Calculated properties

Calculations on [HfCl3(OH)(H2O)2](aq) (octahedral, singlet) with B3LYP-D4/C-PCM with 12 explicit outer waters yield a mean Hf–Cl bond distance of 2.486 angstrom, an average Hf–O(hydroxide) bond length of 1.971 angstrom, an average Hf–OH₂ bond length of 2.216 angstrom, a no. of H-bonds donated to outer H₂O of 5 and a number of hydrogen bonds donated to the solute by outer-shell water molecules of 3.